Compound & Space group & Case & Method & Remark & Result \\
\hline
monoclinic Nb3WC2 & Cm & uniaxial strain ε = -1% along [001] & DFT (r2SCAN) & - & lattice parameter a 11.15 Å; lattice constant b 3.120 Å; unit cell dimension c 5.340 Å; crystal density 9.927 g/cm³; mean nearest-neighbour (NN) spacing 2.154 Å; shortest C nearest-neighbour distance 2.133 Å \\
TaSi & Fm-3m & - & DFT (PBEsol) & - & volume per atom 16.6 Å^3/atom \\
C & - & sheet, -0.5% uniaxial strain in its plane, at right angles to a shortest lattice vector & DFT (PBE) & doubtful: the k-mesh, or the interpolation on it, may be too coarse & mean nearest-neighbour (NN) spacing 1.415 Å; shortest C nearest-neighbour distance 1.415 Å; d_max from C to its first coordination shell 1.425 Å; in-plane strain perpendicular to the loading direction 0.202 % \\
monoclinic AgAuPdSn & Pm & - & DFT (PBEsol) & - & electronic density of states near the Fermi level (within about 0.2 eV) 0.386 states/eV per atom \\
rhombohedral InAlO3 & R-3c & - & DFT (PBE) & - & calculated minimum direct band gap 2.188 eV \\
face-centered cubic niobium metal & - & - & DFT (PBE) & - & electronic density of states near the Fermi level (within about 0.2 eV) 1.516 states/eV per atom; Fermi-surface average of v_F 4.925 10⁵ m/s \\
Si3Ge5 & P-43m & +0.5% biaxial strain in the (001) plane & vdW-DF-cx & doubtful: the gap is so narrow that the bands may be crossed or inverted & calculated band gap E_g 0.14 eV \\
hexagonal ordered W0.5Mo0.5Co3 & P-6m2 & - & WC & - & electronic density of states near the Fermi level (within about 0.2 eV) 0.883 states/eV per atom; spin polarization near E_F -2.71 %; maximum local spin moment 0.263 μB \\